Simulation summary

| crystal | case | functional | remark | energy of the transition state relative to the gas-phase reactant [eV] |
|---|---|---|---|---|
| reaction Mo(CH2CHCH2)Cp(CO)2* → Mo(CH2CHCH)Cp(CO)2* + H* on Mo(110) precovered with 4.6 O per nm² | 1.75 nm² of surface per periodic cell | optB88-vdW//rev-vdW-DF2 | the same calculation in rev-vdW-DF2 missed its lab check on clean surfaces' barriers; any barrier to entering the layer is left out | -3.93 |
| reaction Ru(CH3)Cp(CO)2* → Ru(cyclo[CCHCHCHCH])(CH3)(CO)2* + H* on Ru(0001) precovered with 1.9 (Cp) per nm² | 1.59 nm² of surface per periodic cell | RPBE//rev-vdW-DF2 | - | 0.67 |